Simulation summary

- 4H-SiC, v_Si, quasi-cubic (k) Si site, total magnetic moment 3 μB for q = -1 and 2 μB for q = -2, metastable configuration for q = -1: HSE06 (remark: such values missed their lab check) luminescence band width at 0 K for capture of an electron by the defect with charge -1 0.33 eV, emission FWHM at 0 K for hole capture in charge state -2 0.38 eV
- m-HfO₂, Cr_Hf, spin-polarized, total moment 3 μB at charge state -1 and 4 μB at charge state -2: HSE06 (remark: one vibration describes it poorly; the host also self-traps holes; such values missed their lab check) emission FWHM at 0 K for hole capture in charge state -2 0.47 eV
- InGaZnO₄ (P2/m), N_O, ordered-cation model, O site with local environment In×3, Zn×1, mean 2.12 Å, N↑ − N↓ equivalent to 0 μB at q = +5 and 1 μB at q = +4: r2SCAN (remark: it has rearranged away from the named sites; a lower electronic state was found; an unsure charge correction; one charge would lose its carrier to a band; such values missed their lab check) luminescence band width at 0 K for capture of an electron by the defect with charge +5 0.53 eV
- diamond cubic Si (Fd-3m), Sn on Si's site next to a vacancy of Si, net spin 1 μB at charge +1 and 2 μB at charge 0: r2SCAN (remark: it has rearranged away from the named sites; the spin is unsure; depends on the cell's size; such values missed their lab check) luminescence band width at 0 K for capture of an electron by the defect with charge +1 0.06 eV, emission FWHM at 0 K for hole capture in charge state 0 0.05 eV
- rutile TiO2 (P42/mnm), Ag on Ti's site, net spin 1 μB at charge -2 and 0 μB at charge -3: HISS (remark: depends on the cell's size; such values missed their lab check) luminescence band width at 0 K for capture of an electron by the defect with charge -2 0.55 eV
- monoclinic ZrO₂ (P2₁/c), Te_O, O site type: 4 × Zr at mean 2.21 Å, spin polarization 1 μB at q = +3 and 0 μB at q = +2, metastable minimum used for q = +2: HISS (remark: it has rearranged away from the named sites; one charge is never the lowest (negative U); the host also self-traps holes; such values missed their lab check) emission FWHM at 0 K for hole capture in charge state +2 0.50 eV
- β-Si₃N₄, Feᵢ, spin-polarized, total moment 4 μB at charge state +2 and 3 μB at charge state +1: DD-r²SCAN (remark: such values missed their lab check) luminescence band width at 0 K for capture of an electron by the defect with charge +2 0.56 eV, emission FWHM at 0 K for hole capture in charge state +1 0.57 eV
- cubic diamond (C), (v_C–Ge_C) defect complex, spin-polarized, total moment 1 μB at charge state +1 and 2 μB at charge state 0: DD-r²SCAN (remark: such values missed their lab check) luminescence band width at 0 K for capture of an electron by the defect with charge +1 0.21 eV, emission FWHM at 0 K for hole capture in charge state 0 0.20 eV
- c-In₂O₃, P_O, spin-polarized, total moment 1 μB at charge state +2 and 0 μB at charge state +1: HISS (remark: it has rearranged away from the named sites; one charge is never the lowest (negative U); the host also self-traps holes; such values missed their lab check) emission FWHM at 0 K for hole capture in charge state +1 0.43 eV
- cubic Y2O3 (Ia-3), vacancy of O, net spin 1 μB at charge +1 and 0 μB at charge 0: r2SCAN (remark: the host also self-traps holes; such values missed their lab check) emission FWHM at 0 K for hole capture in charge state 0 0.46 eV
- zinc-blende SiGe (F-43m), vacancy of Si next to interstitial F, an ordered alloy, net spin 1 μB at charge 0 and 2 μB at charge -1: DD-r²SCAN (remark: the same atoms are lower as another defect; the spin is unsure; such values missed their lab check) luminescence band width at 0 K for capture of an electron by the defect with charge 0 0.10 eV
- alpha-Al2O3 (R-3c), P on Al's site, net spin 1 μB at charge +1 and 0 μB at charge 0: r2SCAN (remark: one charge is never the lowest (negative U); such values missed their lab check) luminescence band width at 0 K for capture of an electron by the defect with charge +1 0.89 eV, emission FWHM at 0 K for hole capture in charge state 0 0.78 eV